Computed values

At the r2SCAN+rVV10 level, hexagonal ordered CuTe0.5Se1.5 (space group P63cm) shows a net magnetization of 0.00 μB per atom. According to r2SCAN, tetragonal K2NaFeO2 (space group P42/mnm) has an enthalpy of formation of -1.23 eV per atom. According to DD-r2SCANH with spin-orbit coupling, monoclinic Y(OH)F2·H2O (space group P21/c) has an excess of the smallest direct bandgap over the fundamental bandgap at the DD-r2SCANH level of 0.00 eV. At the r2SCAN+U level, Ruddlesden–Popper Sr3V2O7 shows a computed direct gap Eg^dir of 0.60 eV. According to r2SCAN, MgAuIn (space group F-43m) has a bulk elastic modulus of 74 GPa. According to r2SCAN+rVV10, hexagonal BaHgGa (space group P63/mmc) has a V/N of 30.0 Å^3/atom. According to r2SCAN, antifluorite Mg2Sn (space group Fm-3m) has a net magnetization of 0.00 μB per atom. At the PBE level, Nd4O5Te (space group I-4) (remark: 4f moments left out) shows a net magnetization of 0.00 μB per atom. At the PBE level, hexagonal Rh6Sn5B2 (space group P-62m) shows a mass per unit volume of 9.47 g/cm³, an energy above the convex hull of competing phases of -20 meV per atom, a cohesive energy (E_coh) of 5.27 eV per atom and a density of states at the Fermi level of 0.28 per eV per atom. According to r2SCAN, orthorhombic CrHfS2 (space group Cmcm) has a net magnetization of 0.00 μB per atom. At the G0W0 from r2SCAN level, Rb2Sn2O3 (space group R-3m) (start: r²SCAN) shows a minimum direct band gap Eg (G0W0 on r2SCAN) of 2.41 eV and an Eg,dir − Eg (G0W0 on r2SCAN) of 0.00 eV. According to r2SCAN, hexagonal LiRh6Si4 (space group P-6m2) has a mass per unit volume of 7.96 g/cm³, an energy above the convex hull of competing phases of 54 meV per atom, a cohesive energy (E_coh) of 5.62 eV per atom and a density of states at the Fermi level of 0.38 per eV per atom. According to r2SCAN+rVV10, orthorhombic PaNTe (space group Pmmn) has an enthalpy of formation of -1.45 eV per atom. At the r2SCAN level, orthorhombic SrNi5GeP2 (space group Cmcm) shows a V/N of 13.9 Å^3/atom. At the PBE level, VNi3B4 (space group P63/m) shows a V/N of 8.6 Å^3/atom. At the a study of an altermagnet's splitting in HSE06 (with r2SCAN's k-mesh correction) level, monoclinic KMoF4 (space group C2/m) shows an average altermagnetic spin splitting (HSE06) of 0.004 eV. According to r2SCAN+rVV10, Na2CdSe2 (space group P-3m1) has a V/N of 24.6 Å^3/atom. According to r2SCAN, monoclinic Rb2IrO3 (space group P21/m) has a computed direct gap Eg^dir of 0.82 eV. At the r2SCAN+D4 level, C2O2N2S2 (space group C2/c) shows a V/N of 13.7 Å^3/atom. At the r2SCAN+rVV10 level, tetragonal Ag2ReI6 (space group I4/mmm) shows a V/N of 40.1 Å^3/atom. Measurements on CrO3 (Ama2) find an optical gap of 2.0 eV. According to HSE06, orthorhombic CrO3 (space group Ama2) has a computed energy gap of 3.56 eV. At the r2SCAN+rVV10 level, monoclinic CsAuP2 (space group C2/m) shows a mass per unit volume of 5.68 g/cm³, a cohesive energy (E_coh) of 3.31 eV per atom and a density of states at the Fermi level of 0.078 per eV per atom. According to HSE06, monoclinic K4BaF6 (space group C2/m) has a V/N of 22.1 Å^3/atom. At the PBE level, rhombohedral Si3B7C3P7 (space group R3m) shows a V/N of 11.4 Å^3/atom.